[r2SCAN] MnZn2 in I41/amd: incompressibility = 88 GPa
[HSE06] BeP2 in C2/c: κph(300 K) along a from HSE06 Boltzmann transport calculations = 100.16 W/mK, κL along b at 300 K (BTE, HSE06) = 97.65 W/mK, lattice thermal conductivity along the c axis at 300 K (BTE, HSE06) = 86.98 W/mK, Λ at κ_cum/κL = 0.5 (HSE06 phonon BTE, 300 K) = 414.9 nm, average isotopically pure lattice thermal conductivity at 300 K (BTE, HSE06) = 94.15 W/mK, relative weight of the four-phonon channel in the scattering of phonons that carry heat, from HSE06-based Boltzmann transport at 300 K = 4.8 %
[r2SCAN] Al in Fm-3m: median-to-maximum ratio of the plasma frequencies along the three principal axes = 1, solar absorptance αs (flat surface) = 11 %, luminous transmittance in daylight (200 nm film) = 0.00 %, quasi-static Q_LSPR (−ε1/ε2) at 555 nm = 2.17, reflectivity at 555 nm = 89 %, reflectance difference between polarizations at 555 nm = 0 points
[r²SCAN+rVV10] Ag2Al2Te3Se in C2: elastic shear modulus = 17 GPa, Young's modulus E = 46 GPa
[r2SCAN] ZrIr in Cmcm, (151) surface: γ_surf = 1.9 J/m²
[r2SCAN] Fe2Rh5Ge in Pbam: maximum atomic magnetic moment μ_max = 3.44 μ_B, magnetisation μ0M = 1.07 T, Fermi-level spin polarization magnitude = 5 %, energetic preference for ferromagnetism over the lowest-lying alternative ordering = 71 meV per magnetic atom
[Boltzmann equation in r²SCAN+rVV10] CuAu-I ordered InGaAs2 in P-4m2: fraction of the phonon thermal conductivity carried by interband tunneling at 300 K (r2SCAN BTE) = 0.25 %, κph anisotropy ratio (max/min, 300 K, r2SCAN-BTE) = 1.14, lattice thermal conductivity along the least conductive direction at 300 K (BTE, r2SCAN) = 19.13 W/mK, mean phonon Γ/ω at 300 K (r2SCAN BTE) = 0.83 %, mean phonon thermal conductivity κph at 300 K calculated using r2SCAN with van der Waals corrections = 20.91 W/mK [observed: In0.5Ga0.5As (alloy, F-43m): thermal conductivity = 0.05 W/(cm K) (polycrystal, lattice part, minimum of the alloy series)]
[r2SCAN] Sc5O5N in Cm: incompressibility = 166 GPa